- SrB₂O₄ (Cccm, No. 66): GGA-PBEsol hole effective mass m_h* harmonically averaged over directions 2.196 m_0, Hill-averaged shear modulus G_H 56.14 GPa, aggregate Young's modulus Y (VRH) 142.2 GPa, optical transition energy (median) 13.12 eV, Poisson's ratio (Voigt–Reuss–Hill average) 0.267
- As2S3 (P-1), +1.5% uniaxial strain along [010]: r2SCAN+D3(BJ) hole effective mass m_h* harmonically averaged over directions 1.423 m_0, strain energy E_s 0.280 meV atom⁻¹, uniaxial stress σ (positive in tension) 0.320 GPa
- In₂O₃ (C2/m, No. 12), pressure: 2 GPa: r²SCAN hole effective mass m_h* harmonically averaged over directions 1.218 m_0
- C₂₀H₁₄N₄ (P1̄, No. 2), pressure: 3 GPa: r2SCAN+D3(BJ) hole effective mass m_h* harmonically averaged over directions 1.549 m_0
- Cs4Pd2Te3Se (C2/m), Cm order with 0% unlike pairs: r²SCAN hole effective mass m_h* harmonically averaged over directions 2.066 m_0, E − E(Pm ordering) 2.238 meV atom⁻¹
- CdGeZn₂O₄ (P2/m, No. 10): r²SCAN hole effective mass m_h* harmonically averaged over directions 0.655 m_0, optical transition energy (median) 5.386 eV
- YbI2 (Pnma): GGA-PBEsol (remark: doubtful) hole effective mass m_h* harmonically averaged over directions 7.928 m_0
- Ag₂InGaO₄ (P312, No. 149): mBJ (remark: doubtful) hole effective mass m_h* harmonically averaged over directions 1.354 m_0